DFT results

With r2SCAN+rVV10, we obtain for OsSb2O7 (space group Pnma) a maximum atomic magnetic moment μ_max of 0.81 μ_B, a spontaneous magnetization of 0.00 T and an energy of the lowest non-ferromagnetic order relative to the ferromagnetic state of -170 meV per magnetic atom.